DFT results

I4/mcm Ta2Si(112) on Fm-3m Au(111); r2SCAN+rVV10; ideal work of separation: 3.32 J m-2; minimum atom–atom distance between film and substrate: 2.45 Å; contact potential difference Φ(Ta$_{2}$Si) − Φ(Au): -1.10 eV
Fm-3m Al(100) on Cmcm Zr3AlN(001); r2SCAN+rVV10; ideal work of separation: 2.80 J m-2; minimum atom–atom distance between film and substrate: 2.65 Å; contact potential difference Φ(Al) − Φ(Zr$_{3}$AlN): 0.451 eV